Calculated properties

a shorted capacitor of polar (Pca21) Hf0.5Zr0.5O2 (001) between V-ended VN(111) electrodes, 8 cation planes thick, ordered alloy, rock-salt VN strained to fit the film, abrupt single-domain model, polarization counted from cubic fluorite, planes counted from the interface that the polarization points away from
functional: r²SCAN+rVV10
remark: not checked against measurements
layer-resolved density of states at E<sub>F</sub> for cation layer 7: 0.0080 per eV per cation
layer-resolved density of states at E<sub>F</sub> for cation layer 8: 0.14 per eV per cation

shorted BaTiO<sub>3</sub> FeCAP (P4mm phase, (001) orientation) with RuO<sub>2</sub>-terminated SrRuO<sub>3</sub>(001) on both sides, 17 cation planes thick, ending in BaO, cubic perovskite SrRuO3 strained to fit the film, abrupt single-domain model, with Sr in place of all the outermost cations at its top interface, polarized toward the top interface, planes counted from the interface that the polarization points away from
functional: r²SCAN+rVV10
remark: not checked against measurements
layer-resolved density of states at E<sub>F</sub> for cation layer 7: 9.4e-07 per eV per cation
layer-resolved density of states at E<sub>F</sub> for cation layer 8: 1.5e-06 per eV per cation
layer-resolved density of states at E<sub>F</sub> for cation layer 9: 1.6e-07 per eV per cation
layer-resolved density of states at E<sub>F</sub> for cation layer 10: 1.7e-05 per eV per cation
layer-resolved density of states at E<sub>F</sub> for cation layer 11: 1.7e-06 per eV per cation
layer-resolved density of states at E<sub>F</sub> for cation layer 12: 0.00028 per eV per cation

MFM capacitor at V = 0 (film: Pca21 Hf<sub>0.5</sub>Zr<sub>0.5</sub>O<sub>2</sub> (001), both electrodes: Mo (110)), 8 cation planes thick, ordered alloy, bcc Mo strained to fit the film, abrupt single-domain model, polarization counted from cubic fluorite, with 1/6 O added for each outermost cation at its top interface, polarized away from the top interface, planes counted from the interface that the polarization points away from
functional: r²SCAN+rVV10
remark: not checked against measurements
layer-resolved density of states at E<sub>F</sub> for cation layer 7: 0.0090 per eV per cation
layer-resolved density of states at E<sub>F</sub> for cation layer 8: 0.17 per eV per cation

shorted parallel-plate capacitor made of (0001)-oriented WZ GaN and (111)-oriented, zirconium-terminated ZrN electrodes, t<sub>FE</sub> = 8 cation layers, B1-ZrN strained to the FE lattice, abrupt monodomain model, layer 1 at the interface P points away from
functional: r²SCAN+rVV10
remark: not checked against measurements
layer-resolved density of states at E<sub>F</sub> for cation layer 7: 0.0091 per eV per cation
layer-resolved density of states at E<sub>F</sub> for cation layer 8: 0.024 per eV per cation

shorted parallel-plate capacitor made of (0001)-oriented WZ AlN and (111)-oriented, nitrogen-terminated TiN electrodes, t<sub>FE</sub> = 8 cation layers, B1-TiN strained to the FE lattice, abrupt monodomain model, layer 1 at the interface P points away from
functional: r²SCAN+rVV10
remark: not checked against measurements; an electrode reconstructed
layer-resolved density of states at E<sub>F</sub> for cation layer 7: 0.00023 per eV per cation
layer-resolved density of states at E<sub>F</sub> for cation layer 8: 0.0023 per eV per cation

wurtzite AlN(0001) slab between two WSi<sub>2</sub>(110) contacts held at equal potential, 8 cation planes thick, tetragonal WSi2 strained to fit the film, abrupt single-domain model, planes counted from the interface that the polarization points away from
functional: r²SCAN+rVV10
remark: not checked against measurements; an electrode reconstructed
layer-resolved density of states at E<sub>F</sub> for cation layer 7: 0.0046 per eV per cation
layer-resolved density of states at E<sub>F</sub> for cation layer 8: 0.016 per eV per cation

tetragonal KNbO<sub>3</sub>(001) thin film (space group P4mm) with gold (001) top and bottom electrodes shorted together, 17 cation planes thick, ending in NbO2, fcc Au strained to fit the film, abrupt single-domain model, planes counted from the interface that the polarization points away from
functional: r²SCAN+rVV10
remark: not checked against measurements
layer-resolved density of states at E<sub>F</sub> for cation layer 7: 0.18 per eV per cation
layer-resolved density of states at E<sub>F</sub> for cation layer 8: 0.0035 per eV per cation
layer-resolved density of states at E<sub>F</sub> for cation layer 9: 0.36 per eV per cation
layer-resolved density of states at E<sub>F</sub> for cation layer 10: 0.0066 per eV per cation
layer-resolved density of states at E<sub>F</sub> for cation layer 11: 0.65 per eV per cation
layer-resolved density of states at E<sub>F</sub> for cation layer 12: 0.010 per eV per cation

short-circuited metal-insulator-metal stack (metal: Pt(111), insulator: wurtzite Al<sub>0.67</sub>Sc<sub>0.33</sub>N(0001)), 8 cation planes thick, ordered alloy with zigzag chains of the rarer cation, fcc Pt strained to fit the film, abrupt single-domain model, with Al in place of all the outermost cations at its top interface, polarized away from the top interface, planes counted from the interface that the polarization points away from
functional: r²SCAN+rVV10
remark: not checked against measurements
layer-resolved density of states at E<sub>F</sub> for cation layer 7: 0.010 per eV per cation
layer-resolved density of states at E<sub>F</sub> for cation layer 8: 0.017 per eV per cation

a shorted capacitor of wurtzite Al0.67Sc0.33N (0001) between Al(111) electrodes, 8 cation planes thick, ordered alloy with zigzag chains of the rarer cation, fcc Al strained to fit the film, abrupt single-domain model, with 1/3 H added for each outermost cation at its top interface, polarized toward the top interface, planes counted from the interface that the polarization points away from
functional: r²SCAN+rVV10
remark: not checked against measurements; an electrode reconstructed
layer-resolved density of states at E<sub>F</sub> for cation layer 7: 0.0045 per eV per cation
layer-resolved density of states at E<sub>F</sub> for cation layer 8: 0.048 per eV per cation

a shorted capacitor of wurtzite Al0.67Sc0.33N (0001) between N-ended TaN(111) electrodes, 8 cation planes thick, ordered alloy with zigzag chains of the rarer cation, rock-salt TaN strained to fit the film, abrupt single-domain model, planes counted from the interface that the polarization points away from
functional: r²SCAN+rVV10
remark: not checked against measurements; the electrode is strained by up to 5.4%; an electrode reconstructed
layer-resolved density of states at E<sub>F</sub> for cation layer 7: 0.0012 per eV per cation
layer-resolved density of states at E<sub>F</sub> for cation layer 8: 0.012 per eV per cation

ferroelectric o-phase (Pca21) Hf<sub>0.5</sub>Zr<sub>0.5</sub>O<sub>2</sub> (001) layer between two grounded O-terminated IrO<sub>2</sub> (100) contacts, 8 cation planes thick, ordered alloy, rutile IrO2 strained to fit the film, abrupt single-domain model, polarization counted from cubic fluorite, polarized from bottom to top, with one O vacancy in the outermost layer at the bottom interface, one per 79 Å², neutral cell, planes counted from the interface that the polarization points away from
functional: r²SCAN+rVV10
remark: not checked against measurements; the film became distorted at an interface
layer-resolved density of states at E<sub>F</sub> for cation layer 7: 0.0028 per eV per cation
layer-resolved density of states at E<sub>F</sub> for cation layer 8: 0.048 per eV per cation